DFT results

Compound	Space group	Functional	Remark	B0 [GPa]
CuPSe	Pmn2_1, No. 31	MACE-MPA-0 (machine-learned potential)	-	57
Ca6S5	C2/m, No. 12	GGA-PBEsol	-	52
In2BiS	R-3m, No. 166	r²SCAN	doubtful: it relaxed to a cell whose proportions differ from the given one's by over 8%	54
Li2AgInCl6	R3, No. 146	GGA-PBEsol	-	32
V2IrCu	P4/mmm, No. 123	GGA-PBEsol	-	226
SrMg2Rh	R3m, No. 160	SevenNet-l3i5 (machine-learned potential)	-	37
Ca2AsCl	P4/mmm, No. 123	vdW-DF2	-	41
MgHg3SeSTe2	Pm	MACE-MPA-0 (machine-learned potential)	-	38
InGa2BP3Sb	Amm2	GGA-PBEsol	-	80
InAl4P4Sb	R3m	GGA-PBEsol	-	74
Mn3W3Si2	R32	HSE	-	289
PdO2	R-3m, No. 166	MACE-MPA-0+D3(BJ) (machine-learned potential)	-	71
WTlOI4	C2/m, No. 12	rVV10	-	30
CuGaSn2O6	R3, No. 146	GGA-PBEsol	-	157
In2SSeTe	Cm, No. 8	GGA-PBEsol	-	22
HfRu2B2	I4/mmm, No. 139	HSE	-	115
CaMg2P2O8	P-3, No. 147	WC	-	90
Hg4ZnS2Te3	R3m	PET-MAD-S 1.6 (machine-learned potential)	-	44
HfGaS	P4/nmm	GGA-PBEsol	-	133
CrZnSn2O6	R3	GGA-PBEsol	-	140
Si2GeSSe5	P3m1, No. 156	rVV10	-	39
B5N3P2	Imm2, No. 44	PET-MAD-S 1.6 (machine-learned potential)	-	236
RuCuAl2	Cm	SevenNet-0 (machine-learned potential)	doubtful: it relaxed to a cell whose proportions differ from the given one's by over 8%	148
MgCu2Sn2	C2/m	GGA-PBEsol	-	70